Computed values

r2SCAN+rVV10 gives RuCpEt(CO)2 adsorbed on bare β-Mo2N(001) (adsorbed without dissociation, 0.69/nm²) (remark: partly dissociated, with a bond stretched by over 18%; the surface is metastable, as it has a lower form) a shortest bond from adsorbate Ru to surface Mo of 2.53 Å, a shortest bond from adsorbate C to surface Mo of 2.05 Å, a shortest bond from adsorbate Ru to surface N of 2.23 Å, a shortest bond from adsorbate O to surface Mo of 2.20 Å, a largest change in Ru-C bond length on adsorption of 1.907 Å and a largest change in C-O bond length on adsorption of 0.091 Å.